crystal  space group  method  remark  E_mix (ref. CaBiSe₂F and CaSbSe₂F, both P4/nmm) [meV per atom]
Bi₃Ca₄F₄SbSe₈  I4mm, tetragonal  HSE06+D3(BJ)  doubtful: it includes the strain energy of another functional's geometry  2.631